Simulation summary

## FeNi4 [I4/m]
r²SCAN results
density: 8.95 g/cm³
E<sub>hull</sub> (compound itself excluded from the hull): 44 meV/atom
E<sub>coh</sub>: 4.72 eV per atom
density of states at the Fermi level: 1.01 per eV per atom
experiment: Fe0.2Ni0.8 (alloy, fcc, Fm-3m): density 8.65 g/cm³ (298 K)

## MnO<sub>4</sub>V [Imma]
r²SCAN results
density: 4.55 g/cm³
E<sub>hull</sub> (compound itself excluded from the hull): 8 meV/atom
E<sub>coh</sub>: 5.55 eV per atom

## AlLa<sub>3</sub>MgS<sub>7</sub> [P6<sub>3</sub>]
r²SCAN results
density: 4.13 g/cm³
E<sub>hull</sub> (compound itself excluded from the hull): -15 meV/atom
E<sub>coh</sub>: 5.30 eV per atom

## NiSnY [Pnma]
r2SCAN+rVV10 results
density: 7.37 g/cm³
E<sub>hull</sub> (compound itself excluded from the hull): -41 meV/atom
E<sub>coh</sub>: 4.97 eV per atom
density of states at the Fermi level: 0.53 per eV per atom

## Ca<sub>2</sub>Ni<sub>6</sub>P<sub>3</sub> [P-62m]
r²SCAN results
density: 5.67 g/cm³
E<sub>hull</sub> (compound itself excluded from the hull): 53 meV/atom
E<sub>coh</sub>: 4.54 eV per atom
density of states at the Fermi level: 0.40 per eV per atom

## AsInTe<sub>3</sub> [P2<sub>1</sub>/m]
r2SCAN+rVV10 results
density: 6.30 g/cm³
E<sub>hull</sub> (compound itself excluded from the hull): 25 meV/atom
E<sub>coh</sub>: 2.82 eV per atom

## CrSi<sub>11</sub>Y<sub>20</sub> [Amm2]
r²SCAN results
density: 4.45 g/cm³
E<sub>hull</sub> (compound itself excluded from the hull): 36 meV/atom
E<sub>coh</sub>: 4.97 eV per atom
density of states at the Fermi level: 0.50 per eV per atom

## Bi<sub>2</sub>O<sub>5</sub>Ti [Pnma]
r²SCAN results
density: 7.41 g/cm³
E<sub>hull</sub> (compound itself excluded from the hull): 37 meV/atom
E<sub>coh</sub>: 4.98 eV per atom